{"formula": "rhombohedral CoCrO4H2", "sg": "R-3m", "xc": "r2SCAN+U", "stabilisation energy of spiral magnetic order with respect to the lowest-energy collinear order [meV per magnetic atom]": 0.2}
{"formula": "rhombohedral FeAlO3", "sg": "R3c", "xc": "r2SCAN+U", "stabilisation energy of spiral magnetic order with respect to the lowest-energy collinear order [meV per magnetic atom]": 0.0, "portion of the energy cost of twisting the magnetic order offset by frustrated couplings [%]": 5, "canting angle from collinear alignment of the spin spiral's closest spins that rotate relative to each other [deg]": 0.00, "spin-spiral rotation angle per unit length [° per nm]": 0}
{"formula": "hexagonal FeGaO3 (gallium iron oxide)", "sg": "P63/mmc", "xc": "r2SCAN+U", "stabilisation energy of spiral magnetic order with respect to the lowest-energy collinear order [meV per magnetic atom]": 17.5, "spin-spiral rotation angle per unit length [° per nm]": 756, "spin-spiral wavelength λ [Å]": 5, "canting angle from collinear alignment of the spin spiral's closest spins that rotate relative to each other [deg]": 60}
{"formula": "orthorhombic Co3Ga2Ge", "sg": "Cmmm", "xc": "r2SCAN meta-GGA", "stabilisation energy of spiral magnetic order with respect to the lowest-energy collinear order [meV per magnetic atom]": 0.0, "portion of the energy cost of twisting the magnetic order offset by frustrated couplings [%]": 35, "canting angle from collinear alignment of the spin spiral's closest spins that rotate relative to each other [deg]": 0.00, "spin-spiral rotation angle per unit length [° per nm]": 0}
{"formula": "cubic Mn3WO6", "sg": "Ia-3", "xc": "r2SCAN+U", "stabilisation energy of spiral magnetic order with respect to the lowest-energy collinear order [meV per magnetic atom]": 0.0, "spin-spiral rotation angle per unit length [° per nm]": 0, "canting angle from collinear alignment of the spin spiral's closest spins that rotate relative to each other [deg]": 0.00}
{"formula": "monoclinic BiMnTeO6", "sg": "P21/c", "xc": "r2SCAN+U", "stabilisation energy of spiral magnetic order with respect to the lowest-energy collinear order [meV per magnetic atom]": 0.0, "canting angle from collinear alignment of the spin spiral's closest spins that rotate relative to each other [deg]": 0.00, "spin-spiral rotation angle per unit length [° per nm]": 0}
{"formula": "Mg4V3O7", "sg": "R-3", "xc": "r2SCAN+U", "stabilisation energy of spiral magnetic order with respect to the lowest-energy collinear order [meV per magnetic atom]": 6.0, "spin-spiral rotation angle per unit length [° per nm]": 305, "spin-spiral wavelength λ [Å]": 12, "canting angle from collinear alignment of the spin spiral's closest spins that rotate relative to each other [deg]": 81}
{"formula": "tetragonal Ti5MnSb2", "sg": "I4/mcm", "xc": "r2SCAN meta-GGA", "stabilisation energy of spiral magnetic order with respect to the lowest-energy collinear order [meV per magnetic atom]": 0.0, "spin-spiral rotation angle per unit length [° per nm]": 0, "canting angle from collinear alignment of the spin spiral's closest spins that rotate relative to each other [deg]": 0.00}
{"formula": "rhombohedral Na9Fe4VMo5O28", "sg": "R3m", "xc": "r2SCAN+U", "stabilisation energy of spiral magnetic order with respect to the lowest-energy collinear order [meV per magnetic atom]": 15.1, "spin-spiral rotation angle per unit length [° per nm]": 366, "spin-spiral wavelength λ [Å]": 10, "canting angle from collinear alignment of the spin spiral's closest spins that rotate relative to each other [deg]": 60}
{"formula": "rhombohedral Zn11Fe2O14", "sg": "R3m", "xc": "r2SCAN+U", "stabilisation energy of spiral magnetic order with respect to the lowest-energy collinear order [meV per magnetic atom]": 9.2, "spin-spiral rotation angle per unit length [° per nm]": 373, "spin-spiral wavelength λ [Å]": 10, "canting angle from collinear alignment of the spin spiral's closest spins that rotate relative to each other [deg]": 60}
{"formula": "Ba2IrO5", "sg": "Pnma", "xc": "r2SCAN meta-GGA", "stabilisation energy of spiral magnetic order with respect to the lowest-energy collinear order [meV per magnetic atom]": 0.0, "canting angle from collinear alignment of the spin spiral's closest spins that rotate relative to each other [deg]": 0.00, "spin-spiral rotation angle per unit length [° per nm]": 0}
{"formula": "trigonal Cu5FeRh6O13", "sg": "P3m1", "xc": "r2SCAN+U", "stabilisation energy of spiral magnetic order with respect to the lowest-energy collinear order [meV per magnetic atom]": 20.9, "spin-spiral wavelength λ [Å]": 5, "canting angle from collinear alignment of the spin spiral's closest spins that rotate relative to each other [deg]": 60, "spin-spiral rotation angle per unit length [° per nm]": 767}
{"formula": "Mn2W2O9", "sg": "C2/c", "xc": "r2SCAN meta-GGA", "stabilisation energy of spiral magnetic order with respect to the lowest-energy collinear order [meV per magnetic atom]": 0.0, "spin-spiral rotation angle per unit length [° per nm]": 0, "canting angle from collinear alignment of the spin spiral's closest spins that rotate relative to each other [deg]": 0.00}
{"formula": "Y3GeO7", "sg": "C2221", "xc": "r2SCAN meta-GGA", "stabilisation energy of spiral magnetic order with respect to the lowest-energy collinear order [meV per magnetic atom]": 0.0, "canting angle from collinear alignment of the spin spiral's closest spins that rotate relative to each other [deg]": 0.00, "spin-spiral rotation angle per unit length [° per nm]": 0}
{"formula": "montroseite vanadium(III) oxyhydroxide", "xc": "r2SCAN+U", "stabilisation energy of spiral magnetic order with respect to the lowest-energy collinear order [meV per magnetic atom]": 0.0, "spin-spiral rotation angle per unit length [° per nm]": 0, "canting angle from collinear alignment of the spin spiral's closest spins that rotate relative to each other [deg]": 0.00, "portion of the energy cost of twisting the magnetic order offset by frustrated couplings [%]": 65}
{"formula": "tetragonal Mn2CoGe", "sg": "I-4m2", "xc": "r2SCAN meta-GGA", "stabilisation energy of spiral magnetic order with respect to the lowest-energy collinear order [meV per magnetic atom]": 10.9, "spin-spiral rotation angle per unit length [° per nm]": 250, "spin-spiral wavelength λ [Å]": 14, "canting angle from collinear alignment of the spin spiral's closest spins that rotate relative to each other [deg]": 43}
{"formula": "monoclinic Sr8Ru4WTeO24", "sg": "P2/m", "xc": "r2SCAN meta-GGA", "stabilisation energy of spiral magnetic order with respect to the lowest-energy collinear order [meV per magnetic atom]": 1.0}
{"formula": "NiAl2O4", "sg": "Imma", "xc": "r2SCAN+U", "stabilisation energy of spiral magnetic order with respect to the lowest-energy collinear order [meV per magnetic atom]": 0.0, "canting angle from collinear alignment of the spin spiral's closest spins that rotate relative to each other [deg]": 0.00, "spin-spiral rotation angle per unit length [° per nm]": 0}
{"formula": "rhombohedral Na4Fe2Mo3O14", "sg": "R3m", "xc": "r2SCAN+U", "stabilisation energy of spiral magnetic order with respect to the lowest-energy collinear order [meV per magnetic atom]": 14.3, "spin-spiral rotation angle per unit length [° per nm]": 364, "spin-spiral wavelength λ [Å]": 10, "canting angle from collinear alignment of the spin spiral's closest spins that rotate relative to each other [deg]": 60}
{"formula": "hexagonal YVO3", "sg": "P63mc", "xc": "r2SCAN+U", "stabilisation energy of spiral magnetic order with respect to the lowest-energy collinear order [meV per magnetic atom]": 0.0, "spin-spiral rotation angle per unit length [° per nm]": 0, "canting angle from collinear alignment of the spin spiral's closest spins that rotate relative to each other [deg]": 0.00}
{"formula": "monoclinic GdO2", "sg": "C2/m", "xc": "r2SCAN meta-GGA", "stabilisation energy of spiral magnetic order with respect to the lowest-energy collinear order [meV per magnetic atom]": 0.0, "spin-spiral rotation angle per unit length [° per nm]": 0, "canting angle from collinear alignment of the spin spiral's closest spins that rotate relative to each other [deg]": 0.00}
{"formula": "MnScO3", "sg": "R3m", "xc": "r2SCAN meta-GGA", "stabilisation energy of spiral magnetic order with respect to the lowest-energy collinear order [meV per magnetic atom]": 8.5, "spin-spiral rotation angle per unit length [° per nm]": 359, "spin-spiral wavelength λ [Å]": 10, "canting angle from collinear alignment of the spin spiral's closest spins that rotate relative to each other [deg]": 60}
{"formula": "orthorhombic Co5Al6", "sg": "Immm", "xc": "r2SCAN meta-GGA", "stabilisation energy of spiral magnetic order with respect to the lowest-energy collinear order [meV per magnetic atom]": 0.0, "canting angle from collinear alignment of the spin spiral's closest spins that rotate relative to each other [deg]": 0.00, "spin-spiral rotation angle per unit length [° per nm]": 0}
{"formula": "hexagonal MnFeIn2O6", "sg": "P-6m2", "xc": "r2SCAN+U", "stabilisation energy of spiral magnetic order with respect to the lowest-energy collinear order [meV per magnetic atom]": 9.4, "spin-spiral rotation angle per unit length [° per nm]": 712, "spin-spiral wavelength λ [Å]": 5, "canting angle from collinear alignment of the spin spiral's closest spins that rotate relative to each other [deg]": 60}